1. ordered CdS₀.₇₅Te₀.₂₅ in P-4m2, no. 115: PET-OMat-S (machine-learned potential) single-crystal elastic constant C44 20.28 GPa, ν (Hill average) 0.351, longitudinal wave velocity of the polycrystalline aggregate 3.742 km s⁻¹, transverse wave speed cT in a polycrystalline solid 1.791 km s⁻¹, Debye temperature derived from elastic moduli 196.3 K
2. Ga₄In₃P₇ in R3m, no. 160: PET-OMat-S+D3(BJ) (machine-learned potential) single-crystal elastic constant C44 33.17 GPa, ν (Hill average) 0.278, empirically predicted hardness HV 5.698 GPa, longitudinal wave velocity of the polycrystalline aggregate 5.258 km s⁻¹, transverse wave speed cT in a polycrystalline solid 2.916 km s⁻¹, Debye temperature derived from elastic moduli 342.8 K
3. Mg₃ZnSr₃Si₂ in P-62m, no. 189: MACE-MPA-0 (machine-learned potential) single-crystal elastic constant C44 32.65 GPa, ν (Hill average) 0.230, longitudinal wave velocity of the polycrystalline aggregate 4.846 km s⁻¹, transverse wave speed cT in a polycrystalline solid 2.870 km s⁻¹, Debye temperature derived from elastic moduli 319.5 K
4. AgBSnO4 in I-4: MACE-MPA-0 (machine-learned potential) single-crystal elastic constant C44 17.80 GPa, ν (Hill average) 0.390, longitudinal wave velocity of the polycrystalline aggregate 4.550 km s⁻¹, transverse wave speed cT in a polycrystalline solid 1.935 km s⁻¹, Debye temperature derived from elastic moduli 270.8 K
5. Zn₅Hg₂MgTe₈ in P3m1, no. 156: PET-OMAD-S+D3(BJ) (machine-learned potential) single-crystal elastic constant C44 14.47 GPa, ν (Hill average) 0.345, longitudinal wave velocity of the polycrystalline aggregate 3.361 km s⁻¹, transverse wave speed cT in a polycrystalline solid 1.633 km s⁻¹, Debye temperature derived from elastic moduli 177.6 K
6. AlGaNP in P3m1, no. 156: DFT-LDA single-crystal elastic constant C44 50.54 GPa, ν (Hill average) 0.295, empirically predicted hardness HV 7.977 GPa, longitudinal wave velocity of the polycrystalline aggregate 6.860 km s⁻¹, transverse wave speed cT in a polycrystalline solid 3.696 km s⁻¹, Debye temperature derived from elastic moduli 495.8 K
7. Ti₃ZrN₂S₂ in P3m1, no. 156: SevenNet-0 (machine-learned potential) single-crystal elastic constant C44 110.6 GPa, ν (Hill average) 0.296, longitudinal wave velocity of the polycrystalline aggregate 7.372 km s⁻¹, transverse wave speed cT in a polycrystalline solid 3.969 km s⁻¹, Debye temperature derived from elastic moduli 565.1 K
8. Sn₂Rh₂Ba in I4/mmm, no. 139: SevenNet-l3i5 (machine-learned potential) single-crystal elastic constant C44 13.21 GPa, ν (Hill average) 0.391, longitudinal wave velocity of the polycrystalline aggregate 3.014 km s⁻¹, transverse wave speed cT in a polycrystalline solid 1.277 km s⁻¹, Debye temperature derived from elastic moduli 147.3 K
9. Sc3Ru2Al in P4/mmm: PET-OMat-S (machine-learned potential) single-crystal elastic constant C44 49.26 GPa, ν (Hill average) 0.301, longitudinal wave velocity of the polycrystalline aggregate 5.522 km s⁻¹, transverse wave speed cT in a polycrystalline solid 2.944 km s⁻¹, Debye temperature derived from elastic moduli 376.4 K
10. ordered HgSe₀.₄Te₀.₆ in I-4m2, no. 119: PET-OMAD-S (machine-learned potential) single-crystal elastic constant C44 18.42 GPa, ν (Hill average) 0.372, longitudinal wave velocity of the polycrystalline aggregate 2.759 km s⁻¹, transverse wave speed cT in a polycrystalline solid 1.246 km s⁻¹, Debye temperature derived from elastic moduli 131.4 K
11. Mo₂TiNb₂ in I4/mmm, no. 139: PET-OMat-S (machine-learned potential) single-crystal elastic constant C44 29.04 GPa, ν (Hill average) 0.401, longitudinal wave velocity of the polycrystalline aggregate 5.225 km s⁻¹, transverse wave speed cT in a polycrystalline solid 2.124 km s⁻¹, Debye temperature derived from elastic moduli 279.0 K
12. FrYTe2 in P63/mmc: PET-MAD-S 1.6 (machine-learned potential) single-crystal elastic constant C44 14.15 GPa, ν (Hill average) 0.262, longitudinal wave velocity of the polycrystalline aggregate 2.847 km s⁻¹, transverse wave speed cT in a polycrystalline solid 1.618 km s⁻¹, Debye temperature derived from elastic moduli 155.9 K
13. Ti5TaAl2C4 in P-3m1: MACE-MPA-0 (machine-learned potential) single-crystal elastic constant C44 98.48 GPa, ν (Hill average) 0.210, longitudinal wave velocity of the polycrystalline aggregate 7.235 km s⁻¹, transverse wave speed cT in a polycrystalline solid 4.383 km s⁻¹, Debye temperature derived from elastic moduli 616.1 K
14. ordered Mg₀.₈Zn₀.₂Te in R3m, no. 160: SevenNet-l3i5 (machine-learned potential) single-crystal elastic constant C44 10.96 GPa, ν (Hill average) 0.328, longitudinal wave velocity of the polycrystalline aggregate 3.550 km s⁻¹, transverse wave speed cT in a polycrystalline solid 1.797 km s⁻¹, Debye temperature derived from elastic moduli 185.9 K
15. IrCe₆O₁₂ in R-3, no. 148: SevenNet-0 (machine-learned potential) single-crystal elastic constant C44 58.44 GPa, ν (Hill average) 0.332, longitudinal wave velocity of the polycrystalline aggregate 5.365 km s⁻¹, transverse wave speed cT in a polycrystalline solid 2.693 km s⁻¹, Debye temperature derived from elastic moduli 366.5 K
16. CdSnO3 in R3c: MACE-MPA-0 (machine-learned potential) single-crystal elastic constant C44 66.45 GPa, ν (Hill average) 0.302, longitudinal wave velocity of the polycrystalline aggregate 5.722 km s⁻¹, transverse wave speed cT in a polycrystalline solid 3.045 km s⁻¹, Debye temperature derived from elastic moduli 432.5 K; vs measured: CdSnO3 (perovskite structure, Pnma): longitudinal speed of sound = 6.33 km/s (polycrystal), transverse speed of sound = 3.38 km/s (polycrystal)